Computed values

crystal & symmetry & system & theory & remark & result & expt. \\
\hline
NiAlMo$_{8}$Ti$_{2}$ & P-1 & - & PET-OMat-S (machine-learned potential) & - & lowest optical phonon at the zone centre (negative if imaginary) 89.25 cm⁻¹ & - \\
calcium nitride chloride & R-3m & - & PET-OMat-S (machine-learned potential) & - & lowest optical phonon at the zone centre (negative if imaginary) 119.0 cm⁻¹ & - \\
Pb$_{4}$SO$_{7}$ & R3 & - & DFT (r2SCAN) & doubtful: it includes the strain energy of another functional's geometry & formation energy -0.8 eV per atom & Pb4SO7 (phase not stated): formation enthalpy = -403 kcal/mol (298 K) \\
C$_{2}$Cl$_{3}$N & Cmc2$_{1}$ & at 3 GPa & HSE06+D3 & - & calculated band gap 5.7 eV & - \\
CdMn3Se2Te2 & R3m & at 1 GPa & DFT (LDA) & not the ground state & calculated band gap 0.0 eV & - \\
RbLiMoO4 & P31c & +0.5% biaxial strain in the (0001) plane & hybrid DFT (HSE06) & doubtful & electron effective mass 4.00 electron masses & - \\
SnGa$_{5}$Ba$_{5}$ & P-6m2 & +1.2% (0001) biaxial strain & DFT (r2SCAN) & - & volume 32 Å³ per atom & - \\
HfZrGeO6 & P3m1 & - & r2SCAN+rVV10 & - & calculated band gap 2.7 eV & - \\
Ta$_{2}$Hf$_{2}$S$_{5}$Se$_{3}$ & P3m1 & at 3 GPa & rev-vdW-DF2 & - & volume 20 Å³ per atom & - \\
Co$_{3}$RbO$_{6}$ & C2/m & -2% (010) biaxial strain & DFT-PBEsol & - & magnetic moment 0.2 μB per atom & - \\
cubic perovskite strontium ferrate(IV) & - & UUD spin structure & hybrid DFT (HSE06) & - & largest spin moment on one atom 3.513 μB & SrFeO3 (cubic perovskite, Pm-3m): ordered moment = 2.7 μB (for Fe, 77 K, stoichiometric, helical order) \\
AgCaAs & P-6m2 & - & PET-OMAD-S (machine-learned potential) & - & bulk modulus 59 GPa & - \\